DFT results

Formula & Case & Method & Remark & Adsorption energy, defined as E(adsorbate/surface) − E(surface) − E(free adsorbate) [eV] \\
\hline
trimethyl(pyrrolidino)silane adsorbed on α-cristobalite SiO2(101) with 2.4 OSiMe3 and 2.4 OH per nm² & coverage 0.61 per nm², intact & RPBE-D3//r2SCAN+rVV10 & not checked against measurements; distant slab atoms move, so it may depend on the cell's size; one of several forms of this termination & -0.65 \\
tricarbonyl(1,3-cyclohexadiene)ruthenium adsorbed on amorphous Al2O3 with 7.2 OH per nm² & coverage 0.90 per nm², intact & ωB97M-V//r2SCAN+rVV10 & not checked against measurements; one small patch, and a learned potential made the glass; the surface is metastable, as it has a lower form & -0.97 \\